Simulation summary

Task: estimate the r²SCAN result for amorphous Al39Sn32Zn29 oxide (remark: a learned potential made the glass).
Answer: dielectric constant κ (static) 11.5

Q: What does r2SCAN with HSE06's shift give for amorphous In57Mg30Al13 oxide (remark: a learned potential made the glass)?
A: The n(633 nm) is 1.962.

Task: estimate the r2SCAN+rVV10 result for amorphous Nb78Ga15Ti7 oxide (remark: a learned potential made the glass).
Answer: density 4.341 g/cm3, Young's modulus 79.0 GPa, mean cation coordination number 5.41, average bond length d_avg 1.949 Å and energy of formation -2.77 eV atom⁻¹

Task: estimate the r2SCAN with HSE06's shift result for amorphous ZnO-HfO2 (molar ratio 76:24) (remark: a learned potential made the glass).
Answer: n(633 nm) 2.005

Task: estimate the r2SCAN with HSE06's shift result for amorphous Ta2O5–Nb2O5–WO3 (57.5 mol% Ta2O5, 31.1 mol% Nb2O5, 11.3 mol% WO3) (remark: a learned potential made the glass).
Answer: theoretical Tauc optical gap 4.21 eV and n(633 nm) 2.095

Task: estimate the r²SCAN result for amorphous Se30S28As21Ge21 (remark: a learned potential made the glass).
Answer: dielectric constant κ (static) 8.48

Q: What does r2SCAN with HSE06's shift give for amorphous Al0.8Si0.2O1.2N0.26 (remark: a learned potential made the glass)?
A: The theoretical Tauc optical gap is 5.20 eV and the n(633 nm) is 1.736.

Q: What does r²SCAN give for amorphous Al2O3–ZrO2–HfO2 (24.2 mol% Al2O3, 46 mol% ZrO2, 29.8 mol% HfO2) (remark: a learned potential made the glass)?
A: The dielectric constant κ (static) is 17.5.